Au3GaSn (space group P2_1/m)
functional: DFT-r2SCAN
reflectance (450 nm): 65 %
reflectance (550 nm): 69 %
reflectance (633 nm): 72 %
reflectance (650 nm): 73 %